With LAK on r2SCAN geometries, we obtain for an O atom (bonded to 1 Ga and 3 Zn; 2.65 Å from the defect) at interstitial H (charge -1; as H on metal; nearest metals Zn at 1.8 Å, In at 1.9 Å, Ga at 2.6 Å, Zn at 2.7 Å and Ga at 3.4 Å) in amorphous InGaZnO4 with a low mass density of 5.53 g cm⁻³ (remark: such values missed their lab check; a learned potential made the glass; usually not the lowest form at this charge; the sign means little, as η is near 1) a nuclear quadrupole coupling constant C_Q of ¹⁷O of 1.41 MHz.